Calculated properties

Calculations on STa2 in P4/nmm with vdW-DF3-opt2 yield a magnetic moment per atom of 0.00 Bohr magnetons per atom.
With r²SCAN, we obtain for FeTi in Pm-3m a magnetic moment per atom of 0.00 Bohr magnetons per atom.
With r²SCAN0, we obtain for Rb3Ba2W2O8(AsO4) in P21/m a magnetic moment per atom of 0.00 Bohr magnetons per atom.
With r²SCAN, we obtain for hexagonal AlO3Y in P63/mmc a magnetic moment per atom of 0.00 Bohr magnetons per atom.
Calculations on PrRbSe4 in P4/nbm with r²SCAN+rVV10 (remark: 4f moments left out) yield a magnetic moment per atom of 0.00 Bohr magnetons per atom.
Calculations on Po2Te in P4/mmm with r²SCAN yield a magnetic moment per atom of 0.00 Bohr magnetons per atom.
With r²SCAN, we obtain for NbO6PbTlZr in R3m a magnetic moment per atom of 0.00 Bohr magnetons per atom.
With r²SCAN, we obtain for B4Os4SrTh in F222 a magnetic moment per atom of 0.00 Bohr magnetons per atom.
Calculations on AlBaGe3 in I4mm with GGA-PBEsol yield a magnetic moment per atom of 0.00 Bohr magnetons per atom.
With HSE, we obtain for ScHO in P21/c a magnetic moment per atom of 0.00 Bohr magnetons per atom.
With r²SCAN+D4, we obtain for TaGe2P4 in R3m a magnetic moment per atom of 0.00 Bohr magnetons per atom.
With r²SCAN, we obtain for GeHf3O12Ti2 in I41/a a magnetic moment per atom of 0.00 Bohr magnetons per atom.
With r²SCAN, we obtain for LiMoN2 in R3m (remark: the magnetic order is undecided) a magnetic moment per atom of 0.07 Bohr magnetons per atom.
Calculations on AlCd2NaTe4 in Pmn21 with r²SCAN+rVV10 yield a magnetic moment per atom of 0.00 Bohr magnetons per atom.
Calculations on Ra7Th(BO3)6 in R-3 with r²SCAN yield a magnetic moment per atom of 0.00 Bohr magnetons per atom.
Calculations on ordered Ge0.5Si0.5As in Pnma with r²SCAN+rVV10 yield a magnetic moment per atom of 0.00 Bohr magnetons per atom.